DFT-r2SCAN gives CoGaSn2Te in P4/mmm, no. 123 a Bader volume averaged over Co sites of 14.7 Å³, a Bader volume averaged over Ga sites of 18.5 Å³, a Bader volume averaged over Sn sites of 22.9 Å³ and a Bader volume averaged over Te sites of 36.0 Å³. DFT-r2SCAN predicts that NbVMn2 in Fm-3m, no. 225 has a Bader volume averaged over Nb sites of 15.6 Å³, a Bader volume averaged over V sites of 11.9 Å³ and a Bader volume averaged over Mn sites of 14.8 Å³. r2SCAN+rVV10 predicts that BaLaCuTeSe2 in Cmcm, no. 63 has a Bader volume averaged over Ba sites of 28.4 Å³, a Bader volume averaged over La sites of 22.1 Å³, a Bader volume averaged over Cu sites of 15.8 Å³, a Bader volume averaged over Te sites of 41.2 Å³ and a Bader volume averaged over Se sites of 37.4 Å³. DFT-r2SCAN gives ordered MgHf0.5Zr0.5 in P2_1/m, no. 11 a Bader volume averaged over Mg sites of 17.6 Å³, a Bader volume averaged over Hf sites of 32.6 Å³ and a Bader volume averaged over Zr sites of 24.9 Å³.